{"formula": "Zr4C3S", "sg": "Cmmm", "xc": "mBEEF", "density of states within about 0.4 eV of the Fermi energy [states/eV per atom]": 0.271}
{"formula": "cubic CaTiO3", "sg": "Pm-3m", "experiment": "CaTiO3 (perovskite): band gap = 3.5 eV (approximate value)", "xc": "DD-r²SCANH", "theoretical bandgap energy [eV]": 3.67}
{"formula": "LuGe", "sg": "Cmcm", "xc": "HSEsol+SOC", "theoretical bandgap energy [eV]": 0.00}
{"formula": "RhAuCd2In2", "sg": "P4/mmm", "case": "2 + 2 superlattice", "xc": "PET-MAD-S 1.6 (machine-learned potential)", "formation enthalpy [eV per atom]": -0.24}
{"formula": "CsSbS2", "sg": "R3m", "xc": "HSE", "calculated density [g cm⁻³]": 4.536, "average nearest-neighbor distance ⟨dNN⟩ [Å]": 2.954, "lattice parameter a [Å]": 4.084, "c lattice constant [Å]": 24.24, "average nearest-neighbor distance around Sb (CN = 6) [Å]": 2.790}
{"formula": "Mg4PdPtCu6", "sg": "R-3m", "case": "1/1 SL", "xc": "vdW-DF2", "density of states within about 0.4 eV of the Fermi energy [states/eV per atom]": 0.308}
{"formula": "Hf4CuZnGa2", "sg": "R-3m", "xc": "r²SCAN", "average volume per atom [Å3/atom]": 17.5}
{"formula": "TiCo", "sg": "Pm-3m", "xc": "GGA-PBEsol", "average volume per atom [Å3/atom]": 12.7}
{"formula": "Nb2PB", "sg": "P63/mmc", "xc": "PET-OMat-S (machine-learned potential)", "c44 [GPa]": 184.6, "ω_max(Γ) of the simulation cell [cm-1]": 606.0, "Hill-averaged Poisson ratio": 0.213, "longitudinal wave velocity of the polycrystalline aggregate [km s⁻¹]": 7.563, "vt (polycrystal) [km s⁻¹]": 4.564, "Debye temperature from elastic wave velocities [K]": 618.7}
{"formula": "ZrTiIr4Cu2", "sg": "P4/mmm", "case": "1/1 SL", "xc": "r²SCAN", "average volume per atom [Å3/atom]": 14.4}
{"formula": "ScTiAu2", "sg": "Pmm2", "case": "1/1 SL", "xc": "HSE", "theoretical bandgap energy [eV]": 0.00}
{"formula": "CaMgSbI", "case": "isolated sheet, parallel-stacked bilayer, I on top of Sb", "xc": "r²SCAN+D3(BJ)", "CBM depth below vacuum [eV]": 3.55}
{"formula": "Au4In4SnBi", "sg": "P3m1", "case": "2/2 SL", "xc": "GGA-PBEsol", "average volume per atom [Å3/atom]": 24.3}
{"formula": "Ni2B", "sg": "I4/mcm", "experiment": "band gap = 0 eV (metallic, no gap)", "xc": "HSE12s", "theoretical bandgap energy [eV]": 0.00}
{"formula": "Mn2Fe4SnSi", "sg": "P4/mmm", "case": "1/1 SL", "xc": "WC", "remark": "doubtful: the average over energy may be far from the value at the Fermi level itself, and can even change the other way", "near-EF spin polarization [%]": 61.43}
{"formula": "PdCd2Cu2Au2", "sg": "Pm", "case": "2/2 SL", "xc": "PET-MAD-S 1.6 (machine-learned potential)", "shear modulus (VRH average) [GPa]": 17.91, "Hill Young's modulus EH [GPa]": 50.78, "Hill-averaged Poisson ratio": 0.417, "longitudinal wave velocity of the polycrystalline aggregate [km s⁻¹]": 3.274, "vt (polycrystal) [km s⁻¹]": 1.234, "Debye temperature from elastic wave velocities [K]": 161.5}
{"formula": "Hf4CN2", "sg": "I-4m2", "xc": "PET-MAD-S 1.6 (machine-learned potential)", "shear modulus (VRH average) [GPa]": 146.8, "Hill Young's modulus EH [GPa]": 350.9, "c11 [GPa]": 428.8, "c12 [GPa]": 74.81, "c13 [GPa]": 76.22, "c33 [GPa]": 411.8}
{"formula": "B19 TiAu", "sg": "Pmma", "xc": "HSE", "remark": "doubtful", "bulk modulus [GPa]": 143}
{"formula": "SnSiC", "sg": "I-4m2", "xc": "vdW-DF2", "formation enthalpy [eV per atom]": 0.70}
{"formula": "YCoFeSi2", "sg": "I-4m2", "xc": "HSE", "density of states within about 0.4 eV of the Fermi energy [states/eV per atom]": 0.306}
{"formula": "Ti2MgZnGa2", "sg": "P-3m1", "case": "2/2 SL", "xc": "r²SCAN", "bulk modulus [GPa]": 105}
{"formula": "Sc3Pt2", "sg": "P-3m1", "xc": "GGA-PBEsol", "bulk modulus [GPa]": 118}
{"formula": "WIr2", "sg": "C2/m", "xc": "GGA-PBEsol", "formation enthalpy [eV per atom]": -0.23}
{"formula": "Heusler TaNi2Al", "xc": "GGA-PBEsol", "formation enthalpy [eV per atom]": -0.47}
{"formula": "CuHg2GaSe2S2", "sg": "Cm", "case": "2 + 2 superlattice", "xc": "HSE", "theoretical bandgap energy [eV]": 0.70}
{"formula": "MAX-phase Ti2GaC", "xc": "DFT-LDA", "remark": "doubtful: it includes the strain energy of another functional's geometry", "formation enthalpy [eV per atom]": -0.82}
{"formula": "La2AgAuO4", "sg": "P2", "case": "2/2 SL", "xc": "GGA-PBEsol", "average volume per atom [Å3/atom]": 17.8}
{"formula": "Cu2AlGaO4", "sg": "P2/m", "case": "1/1 SL", "xc": "HSE", "average volume per atom [Å3/atom]": 10.5}
{"formula": "Sr2Ni4GaGe", "sg": "Pmm2", "case": "1/1 SL", "xc": "PET-OMat-S (machine-learned potential)", "Debye temperature from elastic wave velocities [K]": 253.9}
{"formula": "Nb2SiB", "sg": "P63/mmc", "xc": "MACE-MPA-0 (machine-learned potential)", "bulk modulus [GPa]": 139}
{"formula": "Ag2CuNiIn4", "sg": "P-6m2", "case": "1 + 1 superlattice", "xc": "optB86b-vdW", "density of states within about 0.4 eV of the Fermi energy [states/eV per atom]": 0.423}
{"formula": "monoclinic BaBiO3", "sg": "C2/m", "xc": "SevenNet-0 (machine-learned potential)", "formation enthalpy [eV per atom]": -1.87}